Calculated properties

the reaction Rh(Cp)* → Rh(cyclo[CCHCHCHCH])* + H* on Al/Rh-terminated RhAl(110) precovered with 4.9 AlCl per nm², 1.01 nm² cell by RPBE//rev-vdW-DF2 (remark: an adsorbed state may be short-lived) => Ea from the adsorbed reactant 1.95 eV, reverse activation barrier from the separately adsorbed products 0.84 eV